Simulation summary

## NiSi (MnP-type), (111) twin boundary, Ti on Ni site, most stable site, one solute atom per 1.14 nm²
r²SCAN results
distance between the titanium solute and its closest silicon neighbor: 2.51 Å
distance between the titanium solute and its closest nickel neighbor: 2.69 Å
Bader charge on the Ti solute atom: 1.32 e
Hirshfeld spin moment of the Ti solute: 0.00 Bohr magnetons
volume of the Voronoi polyhedron around the Ti solute: 14.4 Å³